DFT results

Formula; Space group; Case; Functional; Remark; Mean nearest-neighbor separation [Å]; Distance from molybdenum to the closest atom in its first coordination shell [Å]; Maximum distance from Mo to its first-shell neighbors [Å]
tetragonal MoPd2NiGe2; P-4m2, tetragonal; (100) biaxial strain, ε = -0.8%; r2SCAN; doubtful: the cells may differ in a second way, such as a distortion that only some of them made, so their differences needn't come from the stated change; 2.458; 2.517; 2.578